Within r2SCAN+rVV10, the etch step (*O)3Si(OSi(CH3)3) + HF(g) + NH3(g) → (*O)3SiF + NH3(g) + Si(CH3)3(OH)(g) (HF replacing OSi(CH3)3, with NH3 as the proton's relay) on amorphous SiO2 with 2.1 OSiMe3 and 2.1 OH per nm² (at the Si that starts bonded to O at 1.59, O at 1.61, O at 1.65 and O at 1.65 Å, whose 1.59 Å bond breaks, 1.45 nm² cell) (remark: one patch of a glass that a learned potential made; one site of one small amorphous model) is found to have a change in perpendicular dipole moment per cell from the starting surface to the end of the step (positive towards the vacuum, any evolved gas removed) of -0.07 e Å.